Calculated properties

Compound	Space group	Case	Functional	Remark	Result
Ta$_5$N$_6$	P6$_3$/mcm, no. 193	V_N–F complex, F coordinated by 4 Ta and 4 N, vacancy formation energy included, F from HF releasing H$_2$, removed N referenced to elemental N	PBEsol on rescaled r²SCAN geometries	not checked against measurements; the real crystal is probably full of vacancies, unlike this ideal one	heat of solution without zero-point correction 2.80 eV; solution energy including r2SCAN zero-point energy 2.74 eV
amorphous In-Ga-Zn oxide (In:Ga:Zn = 2:3:1)	-	O atom (bonded to 1 In, 1 Ga and 2 Zn; 2.75 Å from the defect) at interstitial H (charge -1; as a hydroxyl; nearest metals Zn at 2.3 Å, Zn at 2.4 Å, Ga at 2.5 Å, Ga at 2.6 Å and Zn at 2.7 Å)	HSE06 on r²SCAN geometries	such values missed their lab check; a learned potential made the glass; metals trap two of the electrons, and in HSE06 such forms are almost never as stable as charge +1	¹⁷O C_Q 2.30 MHz
thermal ALD of NiAl on Al-terminated NiAl(100) from Ni(dmap)2, then Al(C2H5)3	-	doses: 10 Pa for 2 s then 100 Pa for 10 s, with 5 s purges, dmap: 1-dimethylamino-2-propoxide	a mean-field microkinetic model on rev-vdW-DF2 (worse than guessing on published processes)	this model missed its lab check; growth from the precursor alone may be false; the precursor already loosens a ligand as it lands; the model has no sink for the precursor's carbon, so any that stays limits growth; saturation is unsure, as dense layers rebuild the surface; by-products leave only because the model's crowding weakens their binding; unlimited, CVD-like growth from an endless supply of gas, off the film's composition, with solid C favoured	net number of Al atoms deposited per unit area per cycle at 100 °C 12 atoms/nm²; net number of Ni atoms deposited per unit area per cycle at 100 °C 220 atoms/nm²
HfOF$_2$ in amorphous form	-	reaction Hf* + 4 F* + 3 Zn(C2H5)2(g) → Hf vacancy + HfF(C2H5)3(g) + 3 ZnF(C2H5)(g) at a top Hf atom (originally bonded to 6 F), 1.39 nm² slab cell	r²SCAN+rVV10	this method missed its lab check on which materials etch; one site of one small amorphous model	overall reaction energy per atom removed 6.46 eV